Simulation summary

| Compound | Space group | System | Functional | Result |
|---|---|---|---|---|
| Pt₂IrAg | C2/m | at the lattice parameters of Ru₂IrAg | PBEsol | mean nearest-neighbour distance 2.688 Å; average Pt-site bond length (12 nearest neighbors) 2.724 Å |
| Pd2SeTe | - | sheet, on the lattice of Ni2SeTe | PBEsol | mean nearest-neighbour distance 2.559 Å; separation of the outermost nuclei along the surface normal 3.856 Å; average Pd-site bond length (8 nearest neighbors) 2.559 Å |
| Ba₂SrZr₃O₉ | Amm2 | at the lattice parameters of Ba₂SrTi₃O₉ | PBEsol | mean nearest-neighbour distance 2.114 Å; average Zr-site bond length (6 nearest neighbors) 1.981 Å |
| MnFe₄B₂P | I4/mcm | ε_biax = -4.5% in the (100) plane, all other strains zero | PBEsol | mean nearest-neighbour distance 2.008 Å; shortest bond length from Mn to its first coordination sphere 2.056 Å; maximum first-shell bond length around manganese 2.146 Å |
| Ti4S2Se3Te3 | P3m1 | on the lattice of Mo4S2Se3Te3 | r2SCAN+rVV10 | mean nearest-neighbour distance 2.561 Å; average Ti-site bond length (6 nearest neighbors) 2.584 Å |
| ordered Hf₀.₅Zr₀.₅O₂ | P2₁/c | ε_biax = +3% in the (001) plane, all other strains zero | PBEsol | mean nearest-neighbour distance 2.110 Å; shortest bond length from Zr to its first coordination sphere 2.114 Å; maximum first-shell bond length around zirconium 2.158 Å |
| α-Zn₃P₂ | P4₂/nmc | -3% strain along [110], no Poisson relaxation | PBE | mean nearest-neighbour distance 2.353 Å; shortest bond length from Zn to its first coordination sphere 2.325 Å; maximum first-shell bond length around zinc 2.591 Å |
| SbI₃ | R3̄ | at the lattice parameters of AsI₃ | r2SCAN+D3(BJ) | mean nearest-neighbour distance 2.993 Å |